Formula	Space group	Case	Functional	Remark	Result
HfZrO4	P21	Re on Zr's site, an ordered alloy	HSE06	-	shortest Re–O bond length, q = -3 2.07 Å; Re dopant offset from the lattice site at q = -3 0.71 Å; shortest Re–O bond length, q = -4 2.01 Å; Re dopant offset from the lattice site at q = -4 0.98 Å; shortest Re–O bond length, q = -5 2.04 Å; Re dopant offset from the lattice site at q = -5 0.99 Å
tetragonal PbTiO3	P4mm	Re on Pb's site	DD-RSH-CAM	this charge state isn't settled	shortest Re–O bond length, q = -1 2.03 Å; Re dopant offset from the lattice site at q = -1 1.42 Å; shortest Re–O bond length, q = -2 2.01 Å; Re dopant offset from the lattice site at q = -2 1.41 Å; shortest Re–O bond length, q = -3 2.05 Å; Re dopant offset from the lattice site at q = -3 1.49 Å